Simulation summary

crystal; case; method; remark; result
amorphous-phase ZnSnO₃; one Ne atom, at one cell's lowest site, centred 2.29 Å from the nearest atom of the undisturbed glass, closest contact Ne to O 2.41 Å, at rest; r²SCAN+rVV10; a learned potential made the glass; "harmonic wavenumber of the guest with the glass held still (highest mode) 280 cm-1; harmonic wavenumber of the guest with the glass held still (2nd highest mode) 190 cm-1; harmonic wavenumber of the guest with the glass held still (3rd highest mode) 130 cm-1"
amorphous-phase Al₂SiO₅; one Kr atom, at one cell's bottleneck, in a ring of 5 Al, 1 Si and 6 O atoms, centred 1.09 Å from the nearest atom of the undisturbed glass, closest contact Kr to Al 2.42 Å, at the transition state; r²SCAN+rVV10; "a learned potential made the glass; bonds of the glass change"; "harmonic wavenumber of the guest with the glass held still (highest mode) 210 cm-1; harmonic wavenumber of the guest with the glass held still (2nd highest mode) 180 cm-1"
amorphous-phase LaAlO₃; one Kr atom, at one cell's bottleneck, in a ring of 1 Al, 4 La and 5 O atoms, centred 1.32 Å from the nearest atom of the undisturbed glass, closest contact Kr to O 2.73 Å, at the transition state; r²SCAN+rVV10; "a learned potential made the glass; bonds of the glass change; a lower path may be missing"; "harmonic wavenumber of the guest with the glass held still (highest mode) 170 cm-1; harmonic wavenumber of the guest with the glass held still (2nd highest mode) 130 cm-1"
a-SiCN:H (39 at.% H, Si₃₆N₂₂C₂₈H₅₄); one CO2 molecule, at one cell's bottleneck, in a ring of 14 Si, 8 C and 6 N atoms, centred 1.98 Å from the nearest atom of the undisturbed glass, closest contact O to H 2.27 Å, at the transition state; r²SCAN+rVV10; "the glass is a bond-switching model; for the intact gas, which may also react with the glass"; "harmonic wavenumber of the guest with the glass held still (highest mode) 2410 cm-1; harmonic wavenumber of the guest with the glass held still (2nd highest mode) 1350 cm-1; harmonic wavenumber of the guest with the glass held still (3rd highest mode) 630 cm-1; harmonic wavenumber of the guest with the glass held still (4th highest mode) 620 cm-1; harmonic wavenumber of the guest with the glass held still (5th highest mode) 220 cm-1; harmonic wavenumber of the guest with the glass held still (6th highest mode) 150 cm-1"